Compound & Symmetry & Method & Result \\
\hline
FrCaBiCl₆ & P312, No. 149 & r²SCAN+rVV10 & conduction-band density-of-states effective mass 2.1 mₑ; effective conduction band density of states (300 K) 7.7e+19 cm^-3; E_CB2 − E_CB1 0.26 eV; hole effective mass m_p* 13 mₑ; valence-band density-of-states effective mass 11 mₑ; effective density of states at the valence band edge at 300 K 9.1e+20 cm^-3 \\
AlTi₂O₅ & Cmcm, No. 63 & r²SCAN+U & conduction-band density-of-states effective mass 2.1 mₑ; effective conduction band density of states (300 K) 7.4e+19 cm^-3; E(next same-spin CB) − E(lowest CB) 0.00 eV; energy distance to the bottom of the conduction band of opposite spin 0.34 eV; hole effective mass m_p* 1.6 mₑ; valence-band density-of-states effective mass 2.1 mₑ \\
K₃AgCo₂Cl₈ & P3̄m1, No. 164 & r²SCAN+U+rVV10 & conduction-band density-of-states effective mass 5.4 mₑ; effective conduction band density of states (300 K) 3.2e+20 cm^-3; E(next same-spin CB) − E(lowest CB) 0.09 eV; hole effective mass m_p* 3.0 mₑ; valence-band density-of-states effective mass 5.3 mₑ; effective density of states at the valence band edge at 300 K 3e+20 cm^-3 \\
KAgOsBr₆ & P312, No. 149 & r²SCAN+rVV10 & conduction-band density-of-states effective mass 2.3 mₑ; effective conduction band density of states (300 K) 8.8e+19 cm^-3; E(next same-spin CB) − E(lowest CB) 0.11 eV; hole effective mass m_p* 4.2 mₑ; valence-band density-of-states effective mass 5.6 mₑ; effective density of states at the valence band edge at 300 K 3.3e+20 cm^-3 \\
Rb₃Pr₂NdO₆ & C2/m, No. 12 & DFT (r2SCAN) & conduction-band density-of-states effective mass 1.4 mₑ; effective conduction band density of states (300 K) 4e+19 cm^-3; E_CB2 − E_CB1 0.71 eV; hole effective mass m_p* 3.2 mₑ; valence-band density-of-states effective mass 12 mₑ; effective density of states at the valence band edge at 300 K 1e+21 cm^-3 \\
Hf₂ON₂ & P1, No. 1 & DFT (r2SCAN) & conduction-band density-of-states effective mass 0.69 mₑ; effective conduction band density of states (300 K) 1.4e+19 cm^-3; E_CB2 − E_CB1 0.60 eV; hole effective mass m_p* 1.8 mₑ; valence-band density-of-states effective mass 3.0 mₑ; effective density of states at the valence band edge at 300 K 1.3e+20 cm^-3 \\
TlPbPO₄ & P2₁/m, No. 11 & r²SCAN+rVV10 & conduction-band density-of-states effective mass 0.87 mₑ; effective conduction band density of states (300 K) 2e+19 cm^-3; E_CB2 − E_CB1 0.00 eV; hole effective mass m_p* 1.8 mₑ; valence-band density-of-states effective mass 3.0 mₑ; effective density of states at the valence band edge at 300 K 1.3e+20 cm^-3 \\
spinel disilver tungstate & - & DFT (r2SCAN) & conduction-band density-of-states effective mass 0.65 mₑ; effective conduction band density of states (300 K) 1.3e+19 cm^-3; E_CB2 − E_CB1 1.56 eV; hole effective mass m_p* 3.7 mₑ; valence-band density-of-states effective mass 6.9 mₑ; effective density of states at the valence band edge at 300 K 4.5e+20 cm^-3 \\
Pt(NH3)2(NO2)2 & C2/m & r²SCAN+rVV10 & conduction-band density-of-states effective mass 2.6 mₑ; effective conduction band density of states (300 K) 1.1e+20 cm^-3; E_CB2 − E_CB1 1.16 eV; hole effective mass m_p* 3.4 mₑ; valence-band density-of-states effective mass 5.1 mₑ; effective density of states at the valence band edge at 300 K 2.8e+20 cm^-3 \\
CsCeS₂F & P2₁/m, No. 11 & r²SCAN+rVV10 & conduction-band density-of-states effective mass 29 mₑ; effective conduction band density of states (300 K) 3.9e+21 cm^-3; E_CB2 − E_CB1 0.00 eV; hole effective mass m_p* 3.9 mₑ; valence-band density-of-states effective mass 8.3 mₑ; effective density of states at the valence band edge at 300 K 6e+20 cm^-3 \\
BaGa₂Ge₂O₈ & P2₁/c, No. 14 & DFT (r2SCAN) & conduction-band density-of-states effective mass 0.42 mₑ; effective conduction band density of states (300 K) 6.9e+18 cm^-3; E_CB2 − E_CB1 1.60 eV; hole effective mass m_p* 17 mₑ; valence-band density-of-states effective mass 12 mₑ; effective density of states at the valence band edge at 300 K 1e+21 cm^-3 \\
PaOSeCl & R3m, No. 160 & r²SCAN+rVV10 & conduction-band density-of-states effective mass 25 mₑ; effective conduction band density of states (300 K) 3.1e+21 cm^-3; E_CB2 − E_CB1 0.12 eV; hole effective mass m_p* 2.1 mₑ; valence-band density-of-states effective mass 3.7 mₑ; effective density of states at the valence band edge at 300 K 1.8e+20 cm^-3 \\